optPBE-vdW predicts that trigonal LaZrNi2Ge2 in No. 164 has a density of states N(E) averaged over approximately EF ± 0.2 eV of 0.618 states/eV per atom. LDA predicts that cubic BiTe in No. 225 (in the InTe lattice) has a density of states N(E) averaged over approximately EF ± 0.2 eV of 0.624 states/eV per atom and an average Fermi velocity of 14.28 10⁵ m/s.